Calculated properties

[PET-MAD-S 1.6 (machine-learned potential)] Mg3Cd2HgTe6 (Cm), -1.5% uniaxial strain along [100]: volume per atom = 34.4 Å^3/atom
[WC] rubidium silver arsenide Rb5AgAs2 (R-3m): K0 = 19 GPa
[r²SCAN] Li2AgAsI6 (R-3): mh* (harmonic average over directions) = 0.592 m0
[r²SCAN+D3(BJ)] HfZrSeO5 (Pm), -1.5% uniaxial strain along [010] (remark: doubtful): mh* (harmonic average over directions) = 0.577 m0
[HSE06] dysprosium aluminum oxide Dy6Al2O (Fm-3m): near-Fermi-level density of states (DOS, window half-width ≈ 0.2 eV) = 0.534 states/eV per atom, spin polarization P close to the Fermi level = 64.18 %, maximum site-projected spin moment = 5.121 μB
[PBEsol] YScTi2V2Ir4 (C222), -3% biaxial strain in the (001) plane: theoretical band gap = 0.00 eV
[r²SCAN+D3(BJ)] C6H22Br4N2Sn (P-1), at 3 GPa (remark: without LO-TO splitting): highest Γ-point phonon frequency = 3225 cm-1
[PBEsol] VMnCo4Ga2 (R3m), R3m order with 25% unlike pairs: magnetic moment = 0.76 μB/atom
[SevenNet-0 (machine-learned potential)] SrZrBiSbO8 (Cm): K0 = 121 GPa
[r²SCAN] LaSc3As4Se4 (Pm), +1.5% biaxial strain in the (010) plane: theoretical band gap = 0.19 eV
[HSE06+D3(BJ)] C5H4N2O2 (P21/m) (remark: doubtful): electron band mass = 2.72 m0
[PBEsol] RbAmO2F2 (R-3m), +2.25% biaxial strain in the (11-20) plane, other dimensions held: maximum site-projected spin moment = 3.407 μB, strain energy per atom = 5.477 meV atom⁻¹, mean biaxial stress (tension positive) = 2.154 GPa